Computed values

When a (001) slab of θ-CuGa2 (space group P4/mmm) (t_film = 17.3 Å) is calculated with r2SCAN+D3(BJ), the electronic DOS in a window of about ±0.2 eV centered on the Fermi energy is 0.363 states/eV per atom. When MoAl (space group P4/nmm) is calculated with r2SCAN+SOC, the electronic DOS in a window of about ±0.2 eV centered on the Fermi energy is 0.441 states/eV per atom and the mean magnitude of the group velocity on the Fermi surface is 4.581 10⁵ m/s. We ran vdW-DF2 on a (100) slab of Zr3SnN (space group Cmcm) (t_film = 5.1 Å) and found that its electronic DOS in a window of about ±0.2 eV centered on the Fermi energy is 0.892 states/eV per atom. When BaDy2NiO5 (space group Immm) is calculated with TM, the electronic DOS in a window of about ±0.2 eV centered on the Fermi energy is 0.429 states/eV per atom, the spin polarization near EF is -69.96 % and the maximum spin magnetic moment on a single atom is 4.774 μ_B. We ran DFT (PBEsol) on a film, in (100) orientation, of Pd4Au4Bi (around 9 Å in thickness, indices relative to the ordered structure's axes) and found that its electronic DOS in a window of about ±0.2 eV centered on the Fermi energy is 0.532 states/eV per atom. We ran HSE06 hybrid DFT on a (101) film of RuCo4Al5 (about 11 Å thick ({510} on the underlying cubic axes), with Ge for the outermost Al) and found that its electronic DOS in a window of about ±0.2 eV centered on the Fermi energy is 0.251 states/eV per atom, its spin polarization near EF is 1.32 % and its maximum spin magnetic moment on a single atom is 1.798 μ_B. We ran DFT-LDA on a (100) slab of BaCu8P4 (space group P-1) (t_film = 10.1 Å) and found that its electronic DOS in a window of about ±0.2 eV centered on the Fermi energy is 0.367 states/eV per atom. We ran r2SCAN meta-GGA on a (0001) slab of Cr3Fe (space group R-3m) (t_film = 4.0 Å) (remark: doubtful) and found that its electronic DOS in a window of about ±0.2 eV centered on the Fermi energy is 0.551 states/eV per atom, its spin polarization near EF is -19.70 % and its maximum spin magnetic moment on a single atom is 3.549 μ_B. We ran BEEF-vdW on a film, in (10-11) orientation, of Al (~11 Å thick, outermost Al replaced by Co) and found that its electronic DOS in a window of about ±0.2 eV centered on the Fermi energy is 0.493 states/eV per atom. We ran optB86b-vdW+U on a (001) slab of EuNiSi2 (space group Cmcm) (t_film = 8.0 Å) (remark: not the ground state) and found that its electronic DOS in a window of about ±0.2 eV centered on the Fermi energy is 0.585 states/eV per atom, its spin polarization near EF is -0.78 % and its maximum spin magnetic moment on a single atom is 6.728 μ_B. We ran DFT-LDA on 1T-TaTe2 (space group P-3m1) and found that its electronic DOS in a window of about ±0.2 eV centered on the Fermi energy is 0.612 states/eV per atom and its mean magnitude of the group velocity on the Fermi surface is 4.995 10⁵ m/s. When a (100) slab of Co2Pt (space group Pnma) (t_film = 5.1 Å) is calculated with HSE06 hybrid DFT (remark: doubtful: the cells may be in different spin or electronic states, so their differences needn't come from the stated change), the electronic DOS in a window of about ±0.2 eV centered on the Fermi energy is 0.325 states/eV per atom, the spin polarization near EF is -0.35 % and the maximum spin magnetic moment on a single atom is 2.307 μ_B. When a 2D sheet of TaS5 (space group P21/m) (1L) is calculated with DFT-LDA, the electronic DOS in a window of about ±0.2 eV centered on the Fermi energy is 0.263 states/eV per atom. When SrGa5 (space group P6/mmm) is calculated with r2SCAN meta-GGA, the electronic DOS in a window of about ±0.2 eV centered on the Fermi energy is 0.402 states/eV per atom. We ran HSEsol on a (101) slab of Sc5In4Ga (space group P4/mmm) (t_film = 9.4 Å) (remark: doubtful) and found that its electronic DOS in a window of about ±0.2 eV centered on the Fermi energy is 0.537 states/eV per atom. When a film, in (110) orientation, of Ti5Ru3 (~9 Å thick, outermost Ru replaced by Mn) is calculated with r2SCAN meta-GGA, the electronic DOS in a window of about ±0.2 eV centered on the Fermi energy is 0.865 states/eV per atom. When Ti6IrCo (space group I4/mmm) is calculated with r2SCAN meta-GGA, the electronic DOS in a window of about ±0.2 eV centered on the Fermi energy is 1.008 states/eV per atom, the spin polarization near EF is -0.10 % and the maximum spin magnetic moment on a single atom is 1.456 μ_B. We ran HSEsol on a (010) slab of FePt3Ga (space group C2/c) (t_film = 14.5 Å) and found that its electronic DOS in a window of about ±0.2 eV centered on the Fermi energy is 0.349 states/eV per atom, its spin polarization near EF is -24.80 % and its maximum spin magnetic moment on a single atom is 3.681 μ_B. We ran DFT (PBEsol) on a film, in (010) orientation, of Nb3Mo2Ru (~14 Å slab cut parallel to {110} of the cubic parent structure, with Pt occupying the outermost Ru sites) (remark: doubtful) and found that its electronic DOS in a window of about ±0.2 eV centered on the Fermi energy is 0.748 states/eV per atom. We ran HSE06 hybrid DFT on a (10-10) slab of Fe2Si (space group P-62m) (t_film = 11.1 Å) and found that its electronic DOS in a window of about ±0.2 eV centered on the Fermi energy is 0.278 states/eV per atom, its spin polarization near EF is -6.40 % and its maximum spin magnetic moment on a single atom is 3.000 μ_B. We ran r2SCAN meta-GGA on a (010) slab of Ru3Co2Ni2 (space group Cm) (t_film = 3.9 Å) and found that its electronic DOS in a window of about ±0.2 eV centered on the Fermi energy is 1.162 states/eV per atom, its spin polarization near EF is -25.82 % and its maximum spin magnetic moment on a single atom is 2.049 μ_B. When Ta2Mo5 (space group R-3m) is calculated with r2SCAN+SOC, the electronic DOS in a window of about ±0.2 eV centered on the Fermi energy is 0.416 states/eV per atom. We ran v2-sregTM on Sr7Ca3 (space group P-1) and found that its electronic DOS in a window of about ±0.2 eV centered on the Fermi energy is 1.250 states/eV per atom. We ran r2SCAN meta-GGA on a (100) slab of Ru2CuAl6 (space group C2/m) (t_film = 12.5 Å) and found that its electronic DOS in a window of about ±0.2 eV centered on the Fermi energy is 0.360 states/eV per atom.